| Crystal | Case | Method | Remark | Result |
|---|---|---|---|---|
| SiH₃N(CH₃)₂ adsorbed on Ni/Si-terminated NiSi(111) precovered with 1.9 ethylcyclopentadienyl groups per square nanometre | 1.54 nm² cell | optB88-vdW//rev-vdW-DF2 | the same calculation in rev-vdW-DF2 missed its lab check on clean surfaces | surface binding energy of the adsorbate, Eb (negative if bound) -0.86 eV |
| Ru(hfac)2(CO)2 adsorbed on Ru(0001) precovered with 5.0 H per nm² | 1.59 nm² cell, hfac: hexafluoroacetylacetonate | r2SCAN+rVV10//rev-vdW-DF2 | the same calculation in rev-vdW-DF2 missed its lab check on clean surfaces; the search may have missed a lower arrangement of the layer | surface binding energy of the adsorbate, Eb (negative if bound) -4.16 eV; adsorption energy penalty vs. the clean surface (positive = weaker binding) 0.29 eV |